Computed values

* TiAl2Ge (I4/mmm), (114) surface: r2SCAN γ_surf 1.35 J m-2
* copper aluminum tungsten oxide Cu₃Al₂W₂O₁₂ (Pn-3), (110) face: r²SCAN+U (remark: may be polar) γ_surf 1.61 J m-2
* (213) intermetallic ZrGa₂Al surface (I4/mmm): r2SCAN γ_surf 1.42 J m-2
* (010) intermetallic Sm₄Re₃Al₅ surface (P2₁): r2SCAN γ_surf 1.45 J m-2
* Gd2Zr2O7 (Cc), (22-1) surface: r2SCAN γ_surf 0.99 J m-2
* (211) Sr₄GeS₂ surface (I4₁/amd): r2SCAN γ_surf 0.66 J m-2
* (001) Zn₅O₄F₂ surface (Pnnm): r2SCAN γ_surf 1.04 J m-2
* Pt2BP7F24 (Pm), (12-1) surface: r²SCAN+rVV10 γ_surf 0.10 J m-2
* scandium nickel germanide Sc₂NiGe₆ (Cmmm), (131) face, spin-unpolarized: r2SCAN γ_surf 1.11 J m-2
* BeGeSi29N40 (P1), (001) surface: r2SCAN γ_surf 2.60 J m-2
* Hf8Tl2C7 (R-3m), (0001) surface: r²SCAN+rVV10 γ_surf 0.70 J m-2
* tantalum nickel boride Ta₂Ni₂₁B₆ (Fm-3m), (111) face, spin-unpolarized: r2SCAN γ_surf 2.47 J m-2
* Zn₂GaO₂(BO₃) (Pbam), (101) face: r2SCAN γ_surf 1.04 J m-2
* (10-10) Zr₂GaC MAX phase surface: r2SCAN γ_surf 1.72 J m-2
* copper beryllium gallium telluride CuBe₂GaTe₄ (I-4), (110) face: r²SCAN+rVV10 (remark: may be polar) γ_surf 0.60 J m-2
* Li2PtSn (F-43m), (111) surface: r²SCAN+rVV10 γ_surf 0.97 J m-2
* hafnium zirconium nitride Hf₂ZrN₄ (I-42d), (110) face: r2SCAN γ_surf 2.27 J m-2
* (101) weberite-type La₃TaO₇ surface: r2SCAN (remark: may be polar) γ_surf 1.14 J m-2
* actinium copper germanide Ac₃Cu₄Ge₄ (Immm), (114) face: r2SCAN γ_surf 0.98 J m-2
* (2-11) FeGeSi₃₀ surface (P1), spin-unpolarized: r2SCAN (remark: perhaps lowered by a distortion) γ_surf 1.52 J m-2
* (211) potassium permanganate surface (Pnma), spin-unpolarized: r²SCAN+U γ_surf 0.17 J m-2
* (010) bismuth scandate surface (Pnma): r2SCAN γ_surf 0.76 J m-2
* (10-10) intermetallic Ti₇WRu₆ surface (R-3): r2SCAN γ_surf 2.94 J m-2
* CsScO2 (R-3m), (11-26) surface: r²SCAN+rVV10 γ_surf 0.50 J m-2